At the RPBE level, the Σ17 (410)[001] symmetric tilt grain boundary in fcc Cu (0 K tensile test along the boundary normal without Poisson contraction, 54-site bicrystal, smallest width 3.6 Å, boundary separation 12 Å, cutoff energy 450 eV, strain referenced to the pristine bicrystal length, tensile positive) shows a stress along the loading direction at 13.5% strain of 10.8 GPa.